In3Ga3PAs5 (P3m1, No. 156), C replacing As (site 2 of 5), 6.67% C-doped by PBE -> theoretical occupied-unoccupied gap 0.000 eV
Mo2SSe3 (P3m1, No. 156), In replacing Mo (next to 6 Se), biaxial ε∥ = -0.75% on (0001), 12.5% In by PW91 -> theoretical occupied-unoccupied gap 0.000 eV
MoS2, neutral missing Mo atom in a sheet, 36-atom simulation cell, biaxially strained in-plane by +1.5% by HSE06@PBE -> theoretical occupied-unoccupied gap 0.833 eV
thortveitite-type In2Si2O7, neutral missing Si atom, 33-atom supercell by HSE06@PBE -> theoretical occupied-unoccupied gap 1.982 eV, cell spin magnetic moment 4 Bohr magnetons, maximum local spin moment 0.621 Bohr magnetons
InGa3TeSe3 (P3m1, No. 156), Bi replacing Se (site 2 of 3), 16.7% Bi-doped by PBE+D3(BJ)-ATM -> theoretical occupied-unoccupied gap 0.000 eV
ZrWN2 (P3, No. 143) by AM05 -> theoretical occupied-unoccupied gap 0.000 eV
FeSi-type CoGe by HSE06 (remark: doubtful: the step to a band edge, which was taken from another method's bands, may not hold here) -> theoretical occupied-unoccupied gap 0.000 eV
WMoO6 (P4mm, No. 99), Cr replacing Mo, 1/4 substitution by LAK -> theoretical occupied-unoccupied gap 0.027 eV